{"compound": "V_O–H complex near the a-HfO2/a-SiO2 interface", "system": "5.5 Å into the amorphous SiO2 from interface 1", "method": "HISS", "remark": "one site in one model; a metastable level in HSE06; the same calculation in HSE06 missed its lab check", "ε(+1/0) − E_VBM, a-HfO2 [eV]": 5.04}